Calculated properties

- Mn2CuSe4 [Fd-3m], two-up, two-down spin sequence: hybrid DFT (HSE06) magnetization M 0.0 μ_B/atom
- GaInFe2Mn4 [Pmmm], in the unit cell of Mn4Fe2AlGa: vdW-DF-cx magnetization M 1.4 μ_B/atom
- Ti2Ca2As2OCl2 [I4/mmm], ε_biax = +1.5% in the (001) plane, all other strains zero: hybrid DFT (HSE06) magnetization M 0.2 μ_B/atom
- CuMn7N2 [P4/mmm]: DFT-PBEsol (remark: doubtful: the cell isn't fully relaxed) magnetization M 0.4 μ_B/atom